r²SCAN+rVV10 run on KS3SbZn in P21/m, no. 11 finished: abs(CQ) for Zn = 4.35 MHz, highest nuclear quadrupole resonance frequency of zinc = 1.24 MHz, Vzz(Sb) = -22.9 ×10²¹ V/m², asymmetry parameter η of the Sb EFG tensor = 0.08, abs(CQ) for Sb = 301 MHz, highest nuclear quadrupole resonance frequency of antimony = 90.2 MHz
r²SCAN+rVV10 run on Hf2Na2SnTe6 in C2/m, no. 12 finished: abs(CQ) for Hf = 190 MHz, highest nuclear quadrupole resonance frequency of hafnium = 39.6 MHz, Vzz(Sn) = -4.03 ×10²¹ V/m², asymmetry parameter η of the Sn EFG tensor = 0.33
r²SCAN+U+rVV10 run on Br2Fe2I6Mn in P-3, no. 147 finished: abs(CQ) for Br = 154 MHz, highest nuclear quadrupole resonance frequency of bromine = 77.1 MHz
r2SCAN run on NiB (nickel monoboride) in Pnma, no. 62 finished: abs(CQ) for B = 0.402 MHz, highest nuclear quadrupole resonance frequency of boron = 0.216 MHz
r2SCAN run on GeNbTi2 in P4/mmm, no. 123 finished: abs(CQ) for Nb = 46.8 MHz, highest nuclear quadrupole resonance frequency of niobium = 7.79 MHz, Vzz(Ge) = -3.77 ×10²¹ V/m², asymmetry parameter η of the Ge EFG tensor = 0.00, abs(CQ) for Ge = 17.8 MHz, highest nuclear quadrupole resonance frequency of germanium = 2.97 MHz
r2SCAN run on GaNiV in P-62m, no. 189 finished: abs(CQ) for Ga = 24.4 MHz, highest nuclear quadrupole resonance frequency of gallium = 12.2 MHz
r2SCAN run on AgBaInPd in R3m, no. 160 finished: abs(CQ) for Pd = 151 MHz, highest nuclear quadrupole resonance frequency of palladium = 45.3 MHz, Vzz(Ag) = 13.3 ×10²¹ V/m², asymmetry parameter η of the Ag EFG tensor = 0.00, Vzz(In) = 18.7 ×10²¹ V/m², asymmetry parameter η of the In EFG tensor = 0.00
r2SCAN run on Al2CFe4Mn2 in P4/mmm, no. 123 finished: abs(CQ) for Al = 0.454 MHz, highest nuclear quadrupole resonance frequency of aluminum = 0.136 MHz, Vzz(C) = -0.10 ×10²¹ V/m², asymmetry parameter η of the C EFG tensor = 0.00